Computed values

GGA-PBE run on RbAgO2 in Cmcm finished: net moment = 0.00 μB/atom
r²SCAN run on WPO4 in Amm2 finished: net moment = 0.00 μB/atom